Mo<sub>2</sub>Eu<sub>2</sub>O<sub>7</sub> (Fd-3m, No. 227) | DFT-r2SCAN | formation energy from the elements -2.68 eV atom⁻¹
Sr<sub>2</sub>Si<sub>5</sub>N<sub>8</sub> (Pmn2<sub>1</sub>, No. 31) | diffusion Monte Carlo on cohesion (with LDA's fixed nodes) | diffusion Monte Carlo cohesive energy 5.71 eV atom⁻¹
VO<sub>4</sub>Se (P2<sub>1</sub>/c, No. 14) | r²SCAN+U | D<sub>calc</sub> 4.16 g/cm3 | decomposition energy (negative if stable) 8 meV atom⁻¹
RuNbO4 (I41md), (100) surface | DFT-r2SCAN | E<sub>vac</sub> − E<sub>F</sub> 5.87 eV